[r2SCAN+rVV10 on rescaled rev-vdW-DF2 geometries] a layer of atomic F on the Al/Rh-terminated RhAl(110) surface, 10.6 F atoms/nm² (remark: the same calculation in rev-vdW-DF2 missed its lab check on pure metals; the layer reconstructs the surface, and other reconstructions may be lower; metastable, as a structure with another adatom moved lies lower): integral adsorption energy per F atom relative to gaseous HF − ½ H2, negative if exothermic = -1.01 eV
[r2SCAN+rVV10 on rescaled rev-vdW-DF2 geometries] adsorbed layer of atomic fluorine on the Co/Si-terminated CoSi(100) surface, F coverage of 5.1 atoms/nm² (remark: the same calculation in rev-vdW-DF2 missed its lab check on pure metals; the slab may have a lower magnetic state; the clean slab may be magnetic): integral adsorption energy per F atom relative to gaseous HF − ½ H2, negative if exothermic = -1.22 eV